Task: estimate the r²SCAN+rVV10 result for MoO3 in Pc.
Answer: mh* (∥ c) 1.5 m_0 and mh* along b 2.4 m_0